DFT results

Within r2SCAN, HfSnPtSe3S3 (P1, No. 1) (remark: doubtful: it includes the strain energy of another functional's geometry) is found to have a ΔEf of -0.81 eV per atom.

Within rSCAN, CdAs2 (Pna21) is found to have a ΔEf of -0.14 eV per atom. In the lab, CdAs2 (I4122) shows a formation enthalpy of -4.2 kcal/mol (298 K).

Within BEEF-vdW, Hg5S3Te2 (Imm2, No. 44) is found to have a ΔEf of -0.03 eV per atom.

RhPtAl2 (Pmmm, No. 47) was studied in r2SCAN+SOC, where its ΔEf equals -1.06 eV per atom.

Within MACE-MPA-0 (machine-learned potential), CaB2C2 (Pnnm, No. 58) is found to have a ΔEf of -0.30 eV per atom.

rhombohedral LiNbO3 (R3c, No. 161) was studied in BLYP (remark: doubtful: it includes the strain energy of another functional's geometry), where its ΔEf equals -2.64 eV per atom. As measured, it has a formation enthalpy of -1338 kJ/mol.

Within HSE06, ilmenite-type ZnSnO3 (R-3, No. 148) (remark: doubtful: it includes the strain energy of another functional's geometry) is found to have a ΔEf of -1.60 eV per atom.

Within AM05, Ag2MgGeTe4 (I-4, No. 82) is found to have a ΔEf of -0.23 eV per atom.

KCa2Cd2As3 (R-3m, No. 166) was studied in LDA, where its ΔEf equals -0.73 eV per atom.

Within RPA@r2SCAN, V2NiSi (P4/mmm, No. 123) is found to have a ΔEf of -0.38 eV per atom.

Within MACE-MPA-0 (machine-learned potential), KHfO3 (C2/m) is found to have a ΔEf of -2.71 eV per atom.

CsK2Rb2F5 (C2/m, No. 12) was studied in r2SCAN, where its ΔEf equals -2.88 eV per atom.

Within HSE06, BaRuZnGe2 (I-4m2, No. 119) is found to have a ΔEf of -0.32 eV per atom.

YHfAs (P4/nmm, No. 129) was studied in HSE06, where its ΔEf equals -1.05 eV per atom.

SrCa2Te2Se (C2/m, No. 12) was studied in PBEsol (remark: doubtful: it relaxed to a cell whose proportions differ from the given one's by over 8%), where its ΔEf equals -1.79 eV per atom.

Ta3Mo2Rh (P4/mmm, No. 123) was studied in SG4 (remark: doubtful: it includes the strain energy of another functional's geometry), where its ΔEf equals -0.28 eV per atom.

Within r2SCAN, Rh2MnAl (P4/mmm, No. 123) is found to have a ΔEf of -0.84 eV per atom.

BeHg3Te4 (I-42m, No. 121) was studied in HSE06, where its ΔEf equals -0.32 eV per atom.

Within PBEsol, Ge2Se3S (Fmm2) is found to have a ΔEf of -0.05 eV per atom.

Within LAK, InAl3P2Sb2 (Cm) (remark: doubtful: it includes the strain energy of another functional's geometry) is found to have a ΔEf of -0.35 eV per atom.

PbHg2SeTe2 (P3m1, No. 156) was studied in r2SCAN+rVV10, where its ΔEf equals -0.24 eV per atom.

Within LAK, GaGeSb2 (R-3m, No. 166) is found to have a ΔEf of 0.22 eV per atom.

Sr2MgP2 (Cmc21, No. 36) was studied in r2SCAN, where its ΔEf equals -1.24 eV per atom.

Fr2Li3Cl5 (C2/m, No. 12) was studied in r2SCAN, where its ΔEf equals -2.11 eV per atom.